a freestanding (011)-oriented HfO₂ thin film 8 cation layers thick, cut from the ferroelectric orthorhombic Pca2_1 phase (polar axis: c, biaxial strain: +1.5%, adsorbates per 38 Å² cell: 1 OH⁻ (positive face) + 1 H⁺ (negative face)) was studied in r2SCAN+rVV10 (remark: not checked against measurements), where its average bond distance in metal layer 1 counting from the positively polarised surface equals 2.080 Å, its average bond distance in metal layer 2 counting from the positively polarised surface equals 2.140 Å, its average bond distance in metal layer 3 counting from the positively polarised surface equals 2.143 Å, its average bond distance in metal layer 4 counting from the positively polarised surface equals 2.140 Å, its average bond distance in metal layer 5 counting from the positively polarised surface equals 2.138 Å and its average bond distance in metal layer 6 counting from the positively polarised surface equals 2.136 Å.